DFT results

Calculations on Tl2NiMnCl6 (P4/mmm) with r²SCAN+U+rVV10 yield a V/N of 24 Å3/atom.
With r²SCANh, we obtain for CsAs3O4Cl2 (P1) a calculated minimum direct band gap of 4.99 eV and a ρ of 3.34 g/cm³.
With PBEsol+DMFT at 600 K with a fixed double counting, we obtain for Co2PtZn2 (I4/mmm, tetragonal) (double counting: fixed, kelvin: 600) a spectral weight on magnetic ions normalised to the total at the poorer edge of the DMFT energy gap, assigned 0 if there is no gap or a broad band sets it of 0.0 %.
With r2SCAN, we obtain for BaTl (I4/mmm, tetragonal) a V/N of 38 Å3/atom.
Calculations on VO2F (Pm) with r²SCAN+U yield a formation enthalpy of -2.4 eV/atom.
With r2SCAN, we obtain for marcasite iron(II) disulfide (no spin) a calculated minimum direct band gap of 1.59 eV.
Calculations on LuPtAu (F-43m, cubic) with PBE yield a V/N of 23 Å3/atom.
With PBE, we obtain for Li2ScCu2Al (P3m1, trigonal) a net spin moment of 0.0 μB per atom.
With r2SCAN, we obtain for Ti3BiN (Cmcm, orthorhombic) a V/N of 16 Å3/atom.
With HSE06, we obtain for elpasolite Cs2KBiF6 a calculated minimum direct band gap of 6.49 eV.
Calculations on Y7Te8I5 (Cm, monoclinic) with HSE06 yield a calculated minimum direct band gap of 1.81 eV.
With r2SCAN, we obtain for MnSc2VO6 (R3, rhombohedral) (remark: the magnetic order is undecided) a max. atomic moment of 3.91 μB and a magnetization of 0.00 T.